First-principles data

r2SCAN+rVV10 run on bare Cu(111) surface, surface Cu atom (bonded to H and 9 Cu, and to B of the adsorbate; 0.1 Å above the adsorbate-free surface's top heavy atom) beside the adsorbed product of the step B2H6 → H* + B2H5* (B2H6 dissociates at its B-H bond), surface coverage 1.14 nm⁻² (remark: the product may have lower forms) finished: copper–hydrogen bond length = 1.84 Å, minimum Cu–Cu bond length = 2.52 Å, longest Cu–Cu bond = 2.58 Å, bond length between surface Cu and adsorbate B = 2.12 Å